orthorhombic Pb2CdTe3 (001) [Immm], 13.2-Å-thick slab / r²SCAN+rVV10 / calculated band gap: 0.7 eV
VMo7 [R-3m] / vdW-DF2 / density of states within about 0.4 eV of the Fermi level: 0.605 states/eV per atom
orthorhombic ScTe2 (100) [Immm], 11.7-Å-thick slab / PBEsol / mean distance to the nearest neighbour: 2.824 Å / distance between the film's outermost nuclei: 10.31 Å / shortest distance between two atoms: 2.672 Å
monoclinic VIr [C2/m] / r2SCAN / lattice constant a: 3.881 Å / lattice constant b: 3.879 Å / lattice constant c: 3.639 Å / density: 14.74 g/cm³ / mean distance to the nearest neighbour: 2.660 Å / mean distance from Ir to its 12 nearest neighbours: 2.688 Å
trigonal LaAuAsH (11-20) [P3m1], 13.0-Å-thick slab / sX-LDA / electron affinity: 4.1 eV
In2Al2Se3Te [Pm] / MACE-MPA-0+D3(BJ) (machine-learned potential) / formation energy: -0.5 eV/atom
cubic ScNbCo4 [F-43m], neutral missing Sc atom, 24-atom supercell, elemental reference states / vdW-DF-cx (remark: doubtful: it includes the strain energy of another functional's geometry) / formation energy: 2.9 eV
orthorhombic MgGeN2 [Pna21], Ga substituting for Ge, 1 in 8 / r²SCAN+D3(BJ) / net spin moment of the cell: 0.926 μB / largest spin moment on one atom: 0.193 μB
tetragonal Rh3PtAl4 (110) [P4/mmm], 10.4-Å-thick slab / PET-MAD-S 1.6 (machine-learned potential) / surface energy: 1.7 J/m2
cubic Sc3Sn (111) [Pm-3m], 7.7-Å-thick slab / PBEsol / density of states within about 0.2 eV of the Fermi level: 1.736 states/eV per atom
hexagonal NiCu15 [P-6m2], neutral O interstitial, supercell size: 48 atoms / SOGGA11 / density of states within about 0.4 eV of the Fermi level: 0.366 states/eV per atom
tetragonal PdAuSn [I4mm] / PBEsol / volume: 18 Å³/atom